A neutral Y vacancy in YAu6Al (space group C2/m) (32-atom cell, from the pure elements) was studied in r2SCAN, where its E_form equals 2.88 eV.

TaNiPt (space group Pmmn) was studied in MS-PBEl, where its mean density of states in a window of roughly ±0.4 eV centred on EF equals 0.628 states/eV per atom.